Calculated properties

IrCeKO$_4$ [I4mm] by r2SCAN meta-GGA -> largest local magnetic moment (spin contribution) 0.230 μ_B
FeMgF$_4$ [Cmmm], -1.5% [001] uniaxial strain by rSCAN -> largest local magnetic moment (spin contribution) 3.728 μ_B, tension-positive uniaxial stress -2.058 GPa
V$_3$MnLi$_2$O$_8$ [R3m], at 4 GPa by DFT (PBE) -> largest local magnetic moment (spin contribution) 4.094 μ_B
DyNiSb [F-43m] by HSE03 -> largest local magnetic moment (spin contribution) 5.030 μ_B